Computed values

r²SCAN run on carborundum (P63mc), B interstitial at the Si core of the vacancy-type Frank partial, 4H polytype, Burgers vector 1/4[0001], line along ⟨11-20⟩, fault plane (0001), lowest core structure found, one defect per 12.3 Å of line (remark: not checked against measurements) finished: charge transition level ε(+1/0) at the dislocation core, relative to the bulk VBM = 1.38 eV, charge transition level ε(0/-2) at the dislocation core, relative to the bulk VBM = 1.59 eV, charge transition level ε(+3/+2) in the bulk, relative to the VBM = 0.56 eV, charge transition level ε(+2/+1) in the bulk, relative to the VBM = 1.12 eV, charge transition level ε(+1/-1) in the bulk, relative to the VBM = 2.16 eV
HSE06 on r2SCAN geometries run on rutile-phase GeO2 (space group P42/mnm) with 6.25% of the Ge atoms replaced by Zr (2.2×10²¹ cm⁻³), periodic array of neutral dopants, at the undoped r2SCAN lattice, no spin-orbit coupling (remark: not checked against measurements) finished: Ē_d − E_V of the lowest Zr d level in the CB = 5.74 eV, lower edge of the lowest Zr d band in the conduction band relative to the VBM = 5.72 eV, upper band edge of the lowest Zr d-like conduction-band state above the valence band maximum = 5.79 eV, occupation of the lowest conduction-band Zr d level = 0.0 %, fraction on Zr of the lowest Zr d level in the conduction band = 67 %
dielectric-dependent r2SCAN hybrid on r2SCAN geometries run on boron monoarsenide (F-43m), As-site O in the core of the 90° As-core Shockley partial, Burgers vector 1/6⟨112⟩, line along ⟨110⟩, glide plane (111), core structure: glide set, with the double-period reconstruction, one defect per 13.5 Å of line (remark: the same calculation in r2SCAN missed its lab check in Si; includes the potential of a charged line, which depends on the cell; an electronic state is unsure) finished: E_b to the dislocation, attraction positive, E_F − E_VBM = 46% of E_g, q = -1 at the core and 0 in the bulk = 3.61 eV
DD-RSH-CAM run on ordered In0.125Al0.875N (Cm), Li_In, an ordered alloy finished: free-to-bound emission linewidth at room temperature (electron capture in charge state -1) = 0.66 eV
HISS run on O vacancy with added H near the interface of monoclinic HfO2(001) on amorphous SiO2, 0.7 Å into the monoclinic HfO2 from interface 1 (remark: one site in one model; shallow levels aren't counted; the passivant doesn't stay bonded at the defect; includes a wider rearrangement of the stack; its rebonding leaves an atom further out short of a bond; its depth differs with its charge) finished: stable charge state (E_F at VBM of monoclinic HfO2) = 3 e, charge state of lowest formation energy, Fermi level at the CBM of monoclinic HfO2 = -1 e
harmonic transition-state theory on rev-vdW-DF2 run on the reaction Ni(tmeda)Cl2* → NiCl2* + tmeda* on Al-terminated Ni2Al3(10-11), tmeda: tetramethylethylenediamine (remark: this method missed its lab check on barriers; it probably has a faster way to split; no saddle, and the path may rise further) finished: log10(k_f/s⁻¹) at 200 °C = 9.1, log10(k_f/s⁻¹) at 300 °C = 9.8, log10(k_f/s⁻¹) at 400 °C = 10.2, common logarithm of the rate constant of the back reaction in s⁻¹ per site, at 300 °C and unit coverages = 8.0, log10 of the reaction probability per gas-surface collision at 300 °C = 0.0
r2SCAN+rVV10 run on enol-form Hacac on the clean Ru(10-10) surface, coverage 1.09 per nm², intact (remark: this method missed its lab check) finished: adsorption energy E_ads (negative = exothermic) = -2.57 eV
TASK run on a Si dangling bond (backed by three N) with As in place of the Si near the interface of Si3N4 on the polar faces of GaN, 5.1 Å into the amorphous Si3N4 from interface 2, the N face, (000-1), of GaN against Si3N4 (remark: one site in one model; the same calculation in HSE06 missed its lab check) finished: Fermi level position above the GaN VBM where the stable charge state changes between 0 and -1 = 2.36 eV, Fermi level position above the GaN VBM where the stable charge state changes between -1 and -2 = 3.00 eV